Relaxed structures from a DFT study of these cases:
- tricarbonyl(trimethylenemethane)ruthenium adsorbed on a full inhibitor layer of diethyl disulfide (bound by Et2S2 → 2 C2H5S*; 2.5 per nm²) on bare Ru(0001)
- the reaction Ru(tmm)(CO)3 → Ru(tmm)(CO)2* + CO* (Ru(tmm)(CO)3 = tricarbonyl(trimethylenemethane)ruthenium) at a full inhibitor layer of diethyl disulfide (bound by Et2S2 → 2 C2H5S*; 2.5 per nm²) on bare Ru(0001)
- the reaction Ru(tmm)(CO)3 → C7H5O3Ru* + H* (by C-H scission; Ru(tmm)(CO)3 = tricarbonyl(trimethylenemethane)ruthenium) at a full inhibitor layer of diethyl disulfide (bound by Et2S2 → 2 C2H5S*; 2.5 per nm²) on bare Ru(0001)
- the reaction [C2H5S]* + Ru(tmm)(CO)3 → [C2H5S]Ru(tmm)(CO)2* + CO (Ru(tmm)(CO)3 = tricarbonyl(trimethylenemethane)ruthenium) at a full inhibitor layer of diethyl disulfide (bound by Et2S2 → 2 C2H5S*; 2.5 per nm²) on bare Ru(0001)
- tricarbonyl(trimethylenemethane)ruthenium adsorbed on a full inhibitor layer of diethyl disulfide (bound by Et2S2 → 2 C2H5S*; 2.5 per nm²), less one molecule per cell, on bare Ru(0001)
- the reaction Ru(tmm)(CO)3 → Ru(tmm)(CO)2* + CO* (Ru(tmm)(CO)3 = tricarbonyl(trimethylenemethane)ruthenium) at a full inhibitor layer of diethyl disulfide (bound by Et2S2 → 2 C2H5S*; 2.5 per nm²), less one molecule per cell, on bare Ru(0001)

They can include metastable forms and reference structures, such as a clean host or a free molecule. Learned potentials proposed many of the starting structures, and made any amorphous part.

A slab (C16H40Ru100S8), relaxed in r2SCAN+rVV10 with the first 50 atoms held:
164
Lattice="13.485 0 0 -6.7425 11.6784 0 0 0 25" pbc="T T F"
Ru 0 1.557 6
Ru 2.697 1.557 6
Ru 5.394 1.557 6
Ru 8.091 1.557 6
Ru 10.788 1.557 6
Ru -1.349 3.893 6
Ru 1.348 3.893 6
Ru 4.045 3.893 6
Ru 6.742 3.893 6
Ru 9.439 3.893 6
Ru -2.697 6.229 6
Ru 0 6.229 6
Ru 2.697 6.229 6
Ru 5.394 6.229 6
Ru 8.091 6.229 6
Ru -4.046 8.564 6
Ru -1.349 8.564 6
Ru 1.348 8.564 6
Ru 4.045 8.564 6
Ru 6.742 8.564 6
Ru -5.394 10.9 6
Ru -2.697 10.9 6
Ru 0 10.9 6
Ru 2.697 10.9 6
Ru 5.394 10.9 6
Ru 1.348 0.779 8.126
Ru 4.045 0.779 8.126
Ru 6.742 0.779 8.126
Ru 9.439 0.779 8.126
Ru 12.136 0.779 8.126
Ru 0 3.114 8.126
Ru 2.697 3.114 8.126
Ru 5.394 3.114 8.126
Ru 8.091 3.114 8.126
Ru 10.788 3.114 8.126
Ru -1.349 5.45 8.126
Ru 1.348 5.45 8.126
Ru 4.045 5.45 8.126
Ru 6.742 5.45 8.126
Ru 9.439 5.45 8.126
Ru -2.697 7.786 8.126
Ru 0 7.786 8.126
Ru 2.697 7.786 8.126
Ru 5.394 7.786 8.126
Ru 8.091 7.786 8.126
Ru -4.046 10.121 8.126
Ru -1.349 10.121 8.126
Ru 1.348 10.121 8.126
Ru 4.045 10.121 8.126
Ru 6.742 10.121 8.126
Ru 2.704 1.555 10.229
Ru 10.792 1.556 10.234
Ru 1.358 3.893 10.245
Ru 4.043 3.903 10.222
Ru 6.745 3.89 10.246
Ru 9.451 3.894 10.245
Ru -2.695 6.223 10.224
Ru 2.702 6.231 10.226
Ru 8.081 6.216 10.232
Ru -4.035 8.553 10.25
Ru 4.045 8.563 10.236
Ru -5.392 10.903 10.246
Ru -2.688 10.9 10.24
Ru 5.392 10.898 10.249
Ru 0.005 1.55 10.26
Ru 5.388 1.555 10.251
Ru 8.099 1.552 10.255
Ru -1.351 3.911 10.282
Ru -0.004 6.21 10.27
Ru 5.399 6.224 10.262
Ru -1.355 8.552 10.264
Ru 1.358 8.556 10.25
Ru 6.738 8.564 10.251
Ru 0 10.902 10.258
Ru 2.7 10.898 10.259
Ru 1.336 0.779 12.327
Ru 4.064 0.756 12.321
Ru 6.737 0.779 12.32
Ru 9.444 0.76 12.33
Ru 12.163 0.754 12.32
Ru 0.018 3.098 12.292
Ru 2.738 3.127 12.303
Ru 5.424 3.142 12.314
Ru 8.059 3.135 12.322
Ru 10.773 3.099 12.32
Ru 1.372 5.431 12.318
Ru 4.04 5.416 12.273
Ru 9.412 5.442 12.294
Ru 6.744 5.462 12.292
Ru 5.401 7.741 12.339
Ru -2.691 7.798 12.329
Ru 0.003 7.807 12.319
Ru 2.712 7.756 12.309
Ru 8.055 7.772 12.309
Ru -4.022 10.097 12.306
Ru -1.317 10.103 12.309
Ru 4.043 10.105 12.324
Ru 6.785 10.13 12.315
Ru 1.329 10.153 12.32
Ru -1.296 5.412 12.55
S 10.829 1.537 14.013
S 2.7 1.605 14.012
S -5.375 9.319 14.041
S 6.718 2.528 14.147
S -2.873 6.187 14.052
S 4.003 8.531 14.05
S 0.028 9.349 14.121
S 0.234 4.831 14.225
H 5.852 5.387 14.823
H 7.581 5.211 15.133
H 1.043 6.823 15.25
H -1.161 10.946 15.433
C 6.587 4.983 15.53
H 6.05 10.797 15.463
H 9.744 4.601 15.589
C 0.358 6.064 15.619
H 2.246 8.545 15.631
H -1.884 9.334 15.555
C -0.946 9.893 15.61
C 6.394 3.496 15.71
C -3.031 5.414 15.742
H -0.624 6.525 15.733
C 3.301 8.285 15.747
H -5.929 11.647 15.742
C 2.703 2.012 15.82
C 7.707 9.499 15.831
C 10.926 1.544 15.855
H 3.121 3.018 15.879
H 3.388 7.212 15.934
H 5.367 3.25 15.983
H -2.058 4.986 15.987
H 11.441 0.623 16.128
H 8.916 0.814 16.123
H 1.652 2.058 16.113
H 11.565 2.394 16.108
H 7.106 8.619 16.075
C 6.961 10.792 16.064
H 9.061 2.566 16.156
H 4.55 1.021 16.308
H 9.03 6.873 16.439
H -4.829 9.443 16.37
H -3.613 11.665 16.443
C 9.546 1.64 16.464
H 7.063 3.076 16.464
H 6.462 5.507 16.484
C 3.502 1 16.611
H 3.887 10.186 16.57
H 1.827 4.936 16.725
C -3.508 6.431 16.755
C 3.966 9.125 16.812
C 0.85 5.396 16.884
H -2.782 7.239 16.875
H 5.021 8.875 16.922
C -0.184 9.662 16.898
H 0.755 10.221 16.902
H 0.049 8.605 17.04
H 6.704 10.909 17.122
H 0.163 4.616 17.221
H 9.602 1.619 17.556
H 3.446 1.216 17.682
H 9.827 5.959 17.73
H 0.949 6.132 17.688
H 3.474 8.96 17.776
H -0.78 9.997 17.752

A slab (C19H36O3Ru101S6), relaxed in r2SCAN+rVV10 with the first 50 atoms held:
165
Lattice="13.485 0 0 -6.7425 11.6784 0 0 0 25" pbc="T T F"
Ru 0 1.557 6
Ru 2.697 1.557 6
Ru 5.394 1.557 6
Ru 8.091 1.557 6
Ru 10.788 1.557 6
Ru -1.349 3.893 6
Ru 1.348 3.893 6
Ru 4.045 3.893 6
Ru 6.742 3.893 6
Ru 9.439 3.893 6
Ru -2.697 6.229 6
Ru 0 6.229 6
Ru 2.697 6.229 6
Ru 5.394 6.229 6
Ru 8.091 6.229 6
Ru -4.046 8.564 6
Ru -1.349 8.564 6
Ru 1.348 8.564 6
Ru 4.045 8.564 6
Ru 6.742 8.564 6
Ru -5.394 10.9 6
Ru -2.697 10.9 6
Ru 0 10.9 6
Ru 2.697 10.9 6
Ru 5.394 10.9 6
Ru 1.348 0.779 8.126
Ru 4.045 0.779 8.126
Ru 6.742 0.779 8.126
Ru 9.439 0.779 8.126
Ru 12.136 0.779 8.126
Ru 0 3.114 8.126
Ru 2.697 3.114 8.126
Ru 5.394 3.114 8.126
Ru 8.091 3.114 8.126
Ru 10.788 3.114 8.126
Ru -1.349 5.45 8.126
Ru 1.348 5.45 8.126
Ru 4.045 5.45 8.126
Ru 6.742 5.45 8.126
Ru 9.439 5.45 8.126
Ru -2.697 7.786 8.126
Ru 0 7.786 8.126
Ru 2.697 7.786 8.126
Ru 5.394 7.786 8.126
Ru 8.091 7.786 8.126
Ru -4.046 10.121 8.126
Ru -1.349 10.121 8.126
Ru 1.348 10.121 8.126
Ru 4.045 10.121 8.126
Ru 6.742 10.121 8.126
Ru 2.691 1.546 10.243
Ru 5.382 1.554 10.244
Ru -1.347 3.894 10.247
Ru 1.35 3.895 10.236
Ru 4.044 3.9 10.24
Ru 6.739 3.895 10.227
Ru 0.004 6.222 10.245
Ru 2.693 6.235 10.225
Ru 8.095 6.224 10.236
Ru -4.054 8.563 10.237
Ru -1.364 8.569 10.249
Ru 6.743 8.577 10.239
Ru 0.011 10.889 10.236
Ru 5.394 10.902 10.219
Ru -0.003 1.548 10.257
Ru 8.097 1.559 10.254
Ru 10.79 1.568 10.257
Ru 9.451 3.892 10.277
Ru -2.697 6.229 10.255
Ru 5.398 6.236 10.254
Ru 1.368 8.563 10.251
Ru 4.045 8.567 10.254
Ru -5.4 10.872 10.264
Ru -2.713 10.893 10.26
Ru 2.698 10.895 10.256
Ru 12.173 0.746 12.292
Ru 1.357 0.81 12.326
Ru 4.053 0.797 12.289
Ru 6.747 0.785 12.301
Ru 9.466 0.817 12.327
Ru 0.002 3.132 12.269
Ru 2.683 3.085 12.307
Ru 5.376 3.104 12.292
Ru 8.081 3.115 12.311
Ru 10.798 3.104 12.348
Ru -1.341 5.423 12.28
Ru 1.325 5.433 12.314
Ru 9.458 5.449 12.318
Ru 4.038 5.45 12.314
Ru 6.716 5.473 12.303
Ru -2.644 7.773 12.322
Ru -0.031 7.76 12.304
Ru 2.705 7.806 12.333
Ru 5.41 7.775 12.283
Ru -1.332 10.137 12.302
Ru 1.388 10.112 12.328
Ru 4.073 10.098 12.306
Ru 8.095 7.789 12.358
Ru 6.755 10.082 12.429
Ru -4.026 10.139 12.518
S 6.606 3.939 14.014
S 2.624 6.252 14.026
S 0.033 10.91 13.995
C 8.631 7.091 14.114
C 5.45 10.696 14.072
H 4.359 10.347 14.195
H 12.165 0.112 14.296
S 2.113 1.944 14.262
S 10.336 1.87 14.274
S -1.314 7.59 14.294
C -3.573 10.428 14.35
O 9.1 6.066 14.572
H -1.979 5.25 14.688
Ru 8.06 9.002 14.678
H 5.402 8.048 14.904
H 0.67 3.746 14.968
H -0.261 5.555 14.999
C -1.267 5.943 15.156
C 6.201 10.052 15.167
H -0.081 2.174 15.283
H 9.122 3.67 15.318
O -2.991 10.887 15.261
C 0.848 2.744 15.366
H 0.815 0.022 15.514
C 6.085 8.658 15.498
H 8.334 2.105 15.59
C 9.291 2.632 15.598
H 4.9 4.272 15.605
C 5.96 4.043 15.745
C 2.151 6.455 15.805
H 1.273 7.105 15.77
H 1.971 9.632 15.764
C 0.133 10.744 15.825
C 7.261 10.713 15.846
H 2.204 11.368 15.931
H 1.849 5.463 16.147
H 6.632 6.063 16.079
H -0.512 9.896 16.062
H 6.048 3.033 16.153
C 1.573 10.531 16.239
H -0.314 11.652 16.232
H 3.543 8.029 16.291
C -4.599 8.523 16.281
H 6.131 8.38 16.547
C 6.685 5.088 16.564
C -1.583 6.111 16.63
H 4.155 6.406 16.613
C 3.265 7.036 16.643
H 7.74 4.843 16.691
C 1.372 2.774 16.79
H 2.329 3.298 16.845
H -2.624 6.39 16.78
C 10.012 2.507 16.926
H 10.984 3.003 16.885
H 7.419 10.499 16.896
H -0.956 6.884 17.082
H 10.181 1.462 17.194
H 1.528 1.763 17.17
H -1.398 5.171 17.159
O -4.136 8.237 17.296
H 1.641 10.42 17.325
H 0.661 3.282 17.448
H 6.229 5.164 17.556
H 9.427 2.975 17.723
H 2.938 7.119 17.683

A slab (C19H36O3Ru101S6), relaxed in r2SCAN+rVV10 with the first 50 atoms held:
165
Lattice="13.485 0 0 -6.7425 11.6784 0 0 0 25" pbc="T T F"
Ru 0 1.557 6
Ru 2.697 1.557 6
Ru 5.394 1.557 6
Ru 8.091 1.557 6
Ru 10.788 1.557 6
Ru -1.349 3.893 6
Ru 1.348 3.893 6
Ru 4.045 3.893 6
Ru 6.742 3.893 6
Ru 9.439 3.893 6
Ru -2.697 6.229 6
Ru 0 6.229 6
Ru 2.697 6.229 6
Ru 5.394 6.229 6
Ru 8.091 6.229 6
Ru -4.046 8.564 6
Ru -1.349 8.564 6
Ru 1.348 8.564 6
Ru 4.045 8.564 6
Ru 6.742 8.564 6
Ru -5.394 10.9 6
Ru -2.697 10.9 6
Ru 0 10.9 6
Ru 2.697 10.9 6
Ru 5.394 10.9 6
Ru 1.348 0.779 8.126
Ru 4.045 0.779 8.126
Ru 6.742 0.779 8.126
Ru 9.439 0.779 8.126
Ru 12.136 0.779 8.126
Ru 0 3.114 8.126
Ru 2.697 3.114 8.126
Ru 5.394 3.114 8.126
Ru 8.091 3.114 8.126
Ru 10.788 3.114 8.126
Ru -1.349 5.45 8.126
Ru 1.348 5.45 8.126
Ru 4.045 5.45 8.126
Ru 6.742 5.45 8.126
Ru 9.439 5.45 8.126
Ru -2.697 7.786 8.126
Ru 0 7.786 8.126
Ru 2.697 7.786 8.126
Ru 5.394 7.786 8.126
Ru 8.091 7.786 8.126
Ru -4.046 10.121 8.126
Ru -1.349 10.121 8.126
Ru 1.348 10.121 8.126
Ru 4.045 10.121 8.126
Ru 6.742 10.121 8.126
Ru 2.697 1.555 10.23
Ru 5.392 1.554 10.243
Ru 10.796 1.555 10.228
Ru -1.34 3.9 10.246
Ru 1.353 3.884 10.244
Ru 6.743 3.894 10.222
Ru 9.437 3.895 10.241
Ru -2.691 6.235 10.229
Ru 2.698 6.23 10.249
Ru 8.09 6.237 10.246
Ru -4.049 8.565 10.244
Ru 1.358 8.572 10.248
Ru -2.7 10.898 10.25
Ru 0.002 10.892 10.231
Ru 0.002 1.548 10.258
Ru 8.093 1.555 10.255
Ru 4.038 3.898 10.25
Ru -0.002 6.217 10.26
Ru 5.394 6.237 10.266
Ru -1.356 8.565 10.267
Ru 4.057 8.569 10.253
Ru 6.742 8.564 10.262
Ru -5.397 10.9 10.27
Ru 2.708 10.891 10.276
Ru 5.399 10.898 10.263
Ru 1.326 0.765 12.331
Ru 4.037 0.787 12.316
Ru 6.735 0.764 12.311
Ru 9.442 0.786 12.316
Ru 12.164 0.786 12.325
Ru 5.399 3.117 12.307
Ru 8.092 3.113 12.312
Ru 10.795 3.111 12.287
Ru 0.005 3.156 12.277
Ru 2.711 3.155 12.344
Ru -1.328 5.412 12.338
Ru 1.359 5.443 12.342
Ru 4.033 5.444 12.285
Ru 6.747 5.475 12.326
Ru 9.445 5.454 12.306
Ru 0.008 7.777 12.307
Ru 2.701 7.765 12.313
Ru 5.415 7.765 12.336
Ru 8.097 7.796 12.277
Ru -4.028 10.069 12.285
Ru -1.393 10.115 12.342
Ru 1.373 10.123 12.329
Ru 4.033 10.09 12.326
Ru 6.775 10.126 12.332
Ru -2.716 7.825 12.352
S 2.689 1.559 14.01
S 10.807 1.623 14.018
S 6.728 3.888 14.009
S -2.709 6.231 14.008
S -0.008 10.893 14.009
S 1.421 6.986 14.074
C 5.485 9.232 14.376
H 6.564 7.314 14.726
H 7.65 9.589 14.727
H 4.715 7.196 14.777
C 5.604 7.816 14.759
H 3.325 9.217 14.824
C 4.223 9.824 14.838
C 6.66 10.033 14.758
H 4.103 10.9 14.818
H 6.593 11.116 14.754
H -0.983 3.558 15.358
H 4.34 4.21 15.591
H 1.369 4.48 15.618
H -3.283 10.989 15.637
H 8.164 1.03 15.744
H -2.436 8.634 15.683
C 2.96 1.4 15.832
H -0.384 1.971 15.838
C 10.951 2.136 15.788
C 6.428 3.716 15.825
H 2.939 6.429 15.826
C -2.835 6.526 15.829
C 1.856 6.562 15.821
C -0.018 11.109 15.841
H 10.152 2.868 15.935
H 3.963 1.802 15.996
H 6.341 2.638 15.987
C -1.16 2.716 16.032
H 9.582 6.629 16.03
H -0.999 7.656 15.954
H 5.832 0.024 16.052
H 2.119 11.137 16.134
C 5.181 4.468 16.243
H 5.342 5.545 16.183
C -2.053 7.762 16.22
H -4.938 11.287 16.179
C 7.998 0.106 16.302
H 2.232 2.053 16.318
H 7.327 4.08 16.328
C 1.136 5.316 16.283
H 0.056 5.463 16.269
H -2.467 5.617 16.311
H -0.149 10.111 16.267
C -3.907 11.632 16.264
H 10.746 1.255 16.397
H 1.608 7.44 16.421
Ru 5.568 9.214 16.547
H -1.064 3.056 17.068
H 4.913 4.223 17.275
H 1.439 5.063 17.304
H -2.135 7.938 17.297
H -3.595 11.516 17.306
H 7.945 0.34 17.369
C 7.117 8.492 17.398
C 5.549 10.818 17.573
C 4.316 8.292 17.652
O 8.056 8.066 17.9
O 12.312 0.089 18.215
O 3.599 7.749 18.364

A slab (C19H36O3Ru101S6), relaxed in r2SCAN+rVV10 with the first 50 atoms held:
165
Lattice="13.485 0 0 -6.7425 11.6784 0 0 0 25" pbc="T T F"
Ru 0 1.557 6
Ru 2.697 1.557 6
Ru 5.394 1.557 6
Ru 8.091 1.557 6
Ru 10.788 1.557 6
Ru -1.349 3.893 6
Ru 1.348 3.893 6
Ru 4.045 3.893 6
Ru 6.742 3.893 6
Ru 9.439 3.893 6
Ru -2.697 6.229 6
Ru 0 6.229 6
Ru 2.697 6.229 6
Ru 5.394 6.229 6
Ru 8.091 6.229 6
Ru -4.046 8.564 6
Ru -1.349 8.564 6
Ru 1.348 8.564 6
Ru 4.045 8.564 6
Ru 6.742 8.564 6
Ru -5.394 10.9 6
Ru -2.697 10.9 6
Ru 0 10.9 6
Ru 2.697 10.9 6
Ru 5.394 10.9 6
Ru 1.348 0.779 8.126
Ru 4.045 0.779 8.126
Ru 6.742 0.779 8.126
Ru 9.439 0.779 8.126
Ru 12.136 0.779 8.126
Ru 0 3.114 8.126
Ru 2.697 3.114 8.126
Ru 5.394 3.114 8.126
Ru 8.091 3.114 8.126
Ru 10.788 3.114 8.126
Ru -1.349 5.45 8.126
Ru 1.348 5.45 8.126
Ru 4.045 5.45 8.126
Ru 6.742 5.45 8.126
Ru 9.439 5.45 8.126
Ru -2.697 7.786 8.126
Ru 0 7.786 8.126
Ru 2.697 7.786 8.126
Ru 5.394 7.786 8.126
Ru 8.091 7.786 8.126
Ru -4.046 10.121 8.126
Ru -1.349 10.121 8.126
Ru 1.348 10.121 8.126
Ru 4.045 10.121 8.126
Ru 6.742 10.121 8.126
Ru 2.696 1.553 10.23
Ru 5.39 1.557 10.239
Ru 10.795 1.555 10.227
Ru -1.339 3.897 10.241
Ru 1.352 3.881 10.243
Ru 6.742 3.896 10.221
Ru 9.44 3.898 10.247
Ru -2.691 6.235 10.229
Ru 2.698 6.23 10.249
Ru 8.091 6.238 10.249
Ru -4.05 8.565 10.243
Ru 1.358 8.569 10.247
Ru 0.003 10.893 10.23
Ru 0.001 1.548 10.26
Ru 8.092 1.556 10.25
Ru 4.039 3.898 10.251
Ru -0.003 6.217 10.259
Ru 5.394 6.238 10.267
Ru -1.353 8.567 10.271
Ru 4.056 8.567 10.256
Ru 6.741 8.564 10.265
Ru -5.397 10.899 10.271
Ru -2.698 10.898 10.255
Ru 2.707 10.888 10.269
Ru 5.398 10.899 10.268
Ru 1.325 0.763 12.333
Ru 4.039 0.788 12.315
Ru 6.736 0.768 12.304
Ru 9.44 0.786 12.309
Ru 12.164 0.785 12.33
Ru 5.399 3.117 12.307
Ru 8.093 3.113 12.31
Ru 10.795 3.11 12.29
Ru 0.004 3.157 12.276
Ru 2.709 3.154 12.341
Ru -1.326 5.408 12.333
Ru 1.356 5.449 12.332
Ru 4.031 5.443 12.283
Ru 6.749 5.479 12.327
Ru 9.444 5.459 12.315
Ru -2.711 7.824 12.344
Ru 0.005 7.77 12.309
Ru 2.699 7.76 12.316
Ru 5.412 7.764 12.342
Ru 8.095 7.798 12.28
Ru -4.029 10.067 12.286
Ru 1.37 10.126 12.323
Ru 4.031 10.09 12.326
Ru 6.779 10.124 12.334
Ru -1.387 10.118 12.35
S 2.686 1.553 14.007
S 10.757 1.618 14.016
S 6.734 3.892 14.005
S -2.666 6.244 14.011
S 0.03 10.922 14.013
S 1.423 6.96 14.099
C 5.427 9.224 14.384
H 4.592 7.209 14.768
H 6.446 7.283 14.771
C 5.497 7.806 14.773
H 3.259 9.265 14.78
H 7.589 9.501 14.772
C 4.169 9.853 14.806
C 6.618 9.984 14.791
H 4.075 10.931 14.792
H 6.595 11.069 14.776
H 1.67 4.244 15.311
H -2.69 8.774 15.48
H -1.628 3.798 15.581
H 4.365 4.181 15.611
H -2.959 11.088 15.589
C 2.9 1.357 15.831
C 10.587 2.088 15.794
H 9.649 2.647 15.837
C 6.466 3.736 15.826
C 1.832 6.333 15.8
C -2.548 6.659 15.812
H -4.237 7.998 15.807
C 0.232 11.148 15.833
H 7.802 0.176 15.935
H 2.922 6.349 15.862
H 6.41 2.659 16.003
H 0.189 4.946 15.951
C 1.275 4.951 16.045
H -1.477 6.652 16.031
H -4.673 11.048 16
H 3.808 1.913 16.07
H -0.778 2.345 16.108
C -3.18 8.005 16.082
H 1.434 9.392 16.143
C 11.78 2.914 16.217
H 5.341 5.544 16.177
C -3.734 11.569 16.191
H -0.689 11.622 16.181
H 2.045 1.85 16.301
H 7.362 4.134 16.308
C 5.206 4.464 16.251
H -0.3 9.115 16.33
H 10.484 1.163 16.364
H -3.031 5.842 16.353
H 1.433 7.073 16.497
C 0.507 9.827 16.519
Ru 5.441 9.22 16.555
H 1.539 4.616 17.054
H -3.101 8.262 17.143
H -1.797 3.225 17.262
H 4.955 4.224 17.288
H -3.487 11.452 17.25
C 6.847 8.385 17.542
C 5.491 10.85 17.534
C 4.063 8.431 17.613
H 0.604 9.967 17.599
O 12.304 0.146 18.136
O 7.65 7.859 18.168
O 3.255 7.995 18.3

A slab (C19H36O3Ru101S6), relaxed in r2SCAN+rVV10 with the first 50 atoms held:
165
Lattice="13.485 0 0 -6.7425 11.6784 0 0 0 25" pbc="T T F"
Ru 0 1.557 6
Ru 2.697 1.557 6
Ru 5.394 1.557 6
Ru 8.091 1.557 6
Ru 10.788 1.557 6
Ru -1.349 3.893 6
Ru 1.348 3.893 6
Ru 4.045 3.893 6
Ru 6.742 3.893 6
Ru 9.439 3.893 6
Ru -2.697 6.229 6
Ru 0 6.229 6
Ru 2.697 6.229 6
Ru 5.394 6.229 6
Ru 8.091 6.229 6
Ru -4.046 8.564 6
Ru -1.349 8.564 6
Ru 1.348 8.564 6
Ru 4.045 8.564 6
Ru 6.742 8.564 6
Ru -5.394 10.9 6
Ru -2.697 10.9 6
Ru 0 10.9 6
Ru 2.697 10.9 6
Ru 5.394 10.9 6
Ru 1.348 0.779 8.126
Ru 4.045 0.779 8.126
Ru 6.742 0.779 8.126
Ru 9.439 0.779 8.126
Ru 12.136 0.779 8.126
Ru 0 3.114 8.126
Ru 2.697 3.114 8.126
Ru 5.394 3.114 8.126
Ru 8.091 3.114 8.126
Ru 10.788 3.114 8.126
Ru -1.349 5.45 8.126
Ru 1.348 5.45 8.126
Ru 4.045 5.45 8.126
Ru 6.742 5.45 8.126
Ru 9.439 5.45 8.126
Ru -2.697 7.786 8.126
Ru 0 7.786 8.126
Ru 2.697 7.786 8.126
Ru 5.394 7.786 8.126
Ru 8.091 7.786 8.126
Ru -4.046 10.121 8.126
Ru -1.349 10.121 8.126
Ru 1.348 10.121 8.126
Ru 4.045 10.121 8.126
Ru 6.742 10.121 8.126
Ru 2.699 1.557 10.235
Ru 5.394 1.554 10.239
Ru 10.796 1.555 10.23
Ru -1.34 3.9 10.246
Ru 6.744 3.892 10.223
Ru 9.438 3.897 10.239
Ru -2.688 6.234 10.229
Ru 1.358 8.573 10.242
Ru 4.06 8.565 10.246
Ru -0.002 10.892 10.233
Ru 5.401 10.896 10.244
Ru 0.005 1.549 10.252
Ru 8.094 1.557 10.254
Ru 1.355 3.884 10.253
Ru 4.036 3.893 10.256
Ru -0.002 6.216 10.254
Ru 2.697 6.223 10.251
Ru 5.395 6.23 10.268
Ru 8.089 6.236 10.25
Ru -4.05 8.563 10.251
Ru -1.363 8.568 10.26
Ru 6.739 8.567 10.253
Ru -5.398 10.899 10.266
Ru -2.696 10.897 10.255
Ru 2.707 10.898 10.264
Ru 1.327 0.764 12.326
Ru 4.041 0.785 12.312
Ru 6.736 0.766 12.307
Ru 9.449 0.788 12.317
Ru 12.164 0.78 12.313
Ru 0.002 3.148 12.279
Ru 5.402 3.112 12.306
Ru 8.093 3.112 12.311
Ru 10.797 3.112 12.288
Ru -1.33 5.415 12.336
Ru 4.031 5.437 12.287
Ru 6.754 5.465 12.321
Ru 9.447 5.453 12.304
Ru 0.024 7.774 12.296
Ru 2.702 7.778 12.301
Ru 5.405 7.758 12.33
Ru 8.093 7.794 12.281
Ru -4.027 10.074 12.288
Ru -1.384 10.113 12.348
Ru 1.364 10.127 12.32
Ru 4.036 10.091 12.318
Ru 6.763 10.118 12.339
Ru 2.711 3.145 12.35
Ru 1.349 5.433 12.351
Ru -2.711 7.826 12.352
S 2.695 1.528 14.019
S 10.859 1.636 14.025
S 6.736 3.875 14.008
S -2.697 6.223 14.004
S 1.35 7.021 14.046
S 0.004 10.91 14.019
C 5.404 9.217 14.538
C 4.119 9.897 14.451
C 6.636 9.979 14.539
H 6.364 7.214 14.612
C 5.435 7.778 14.629
H 4.512 7.246 14.831
H 3.288 9.298 14.818
H 7.558 9.455 14.81
H 4.125 10.892 14.885
H 6.563 11.01 14.877
H -0.827 3.613 15.258
H -0.097 2.025 15.497
H -3.134 10.9 15.522
H 4.391 4.064 15.682
H 8.266 1.003 15.765
C 2.998 1.27 15.825
C 11.251 2.06 15.784
C 6.502 3.644 15.822
C -2.699 6.371 15.846
H -1.876 8.368 15.825
H 6.449 2.561 15.949
C -0.867 2.706 15.87
C 1.203 7.026 15.884
H -3.636 8.307 15.916
C 0.036 11.122 15.852
H 3.984 1.706 16.001
H -4.813 11.083 16.044
H 5.908 0.064 16.081
H 10.448 2.725 16.109
H 1.813 4.969 16.103
H 0.14 6.884 16.081
H 2.177 11.077 16.105
H 5.374 5.437 16.219
H -1.805 5.84 16.18
H 9.903 5.833 16.189
H 1.495 8.028 16.204
C -3.803 11.475 16.169
C 8.082 0.068 16.3
H 11.194 1.125 16.346
H 7.404 4.024 16.304
C 5.253 4.355 16.289
H 3.119 6.142 16.33
C -2.719 7.826 16.261
H -0.122 10.128 16.276
H 2.249 1.861 16.356
C 2.062 5.951 16.512
Ru 6.192 8.64 16.736
H -0.637 2.965 16.907
C 7.396 7.212 17.032
H -3.508 11.318 17.21
H 5.048 4.112 17.335
H 8.05 0.272 17.373
O 7.939 6.259 17.418
H -2.679 7.905 17.35
C 4.448 8.851 17.41
H 1.908 5.94 17.594
O 3.399 8.81 17.904
C 6.875 9.54 18.192
O 7.32 10.134 19.076
